Calculated properties

| crystal | case | method | remark | result |
|---|---|---|---|---|
| clean m-HfO2(-111) | C atom (bonded to 2 H, C and Ga, and to Hf of the surface) of intact adsorbed GaEt3, surface coverage 0.76 nm⁻² | HSE06 ΔSCF on r2SCAN+rVV10 geometries | not checked against measurements | core-level C 1s binding-energy shift (relative to C bonded to 2 H, C and Ga in gaseous GaEt3) -0.74 eV |
| pristine iridium (111) substrate | C atom (in C9H17N2Zr; bonded to 3 H and N; one of 4 alike) of reacted ZrCp(NMe2)3 (split into C9H17N2Zr (on Ir) and C2H6N (on Ir)), surface coverage 0.98 nm⁻² | r2SCAN ΔSCF on r2SCAN+rVV10 geometries | not checked against measurements; other products may be lower | C 1s XPS chemical shift vs. C bonded to 3 H and N in gas-phase CpZr[N(CH3)2]3 (adsorbate-free surface work function added) -0.12 eV; initial-state part of the C 1s shift (relative to C bonded to 3 H and N in gaseous ZrCp(NMe2)3, after adding the adsorbate-free surface's work function) 2.23 eV; final-state (screening) part of the C 1s shift (relative to C bonded to 3 H and N in gaseous ZrCp(NMe2)3, after adding the adsorbate-free surface's work function) -2.35 eV |
| OH-terminated m-ZrO2(-111) (4.5 bridging OH nm⁻²) | C atom (in C9H17N2O3Zr; bonded to H, 2 C and Zr; C-C 1.39 to 1.41 Å, C-Zr 2.55 Å) of the adsorbed product of the step O-Zr(C5H5)(NMe2)2* + O3 → O-Zr(NMe2)2(C5H5O3)* (earlier: ZrCp(NMe2)3 binds at O-H and loses NMe2 as HNMe2), surface coverage 0.75 nm⁻² | r2SCAN ΔSCF on r2SCAN+rVV10 geometries | not checked against measurements; the product may have lower forms | core-level C 1s binding-energy shift (relative to C bonded to H, 2 C and Zr in gaseous ZrCp(NMe2)3) -0.16 eV; initial-state part of the C 1s shift (relative to C bonded to H, 2 C and Zr in gaseous ZrCp(NMe2)3) 0.70 eV; final-state (screening) part of the C 1s shift (relative to C bonded to H, 2 C and Zr in gaseous ZrCp(NMe2)3) -0.86 eV |
| dried amorphous SiO2, with strained, exposed Si and 1.4 free OH per nm² | C atom (bonded to 3 H and C; 1.8 Å above the adsorbate-free surface's top heavy atom) of intact adsorbed Hf(MeCp)2Me(OMe), coverage 0.69 per nm² | HSE06 ΔSCF on r2SCAN+rVV10 geometries | not checked against measurements; one small patch, and a learned potential made the glass; the surface is metastable, as it has a lower form | core-level C 1s binding-energy shift (relative to C bonded to 3 H and C in gaseous Hf(MeCp)2Me(OMe)) -0.06 eV |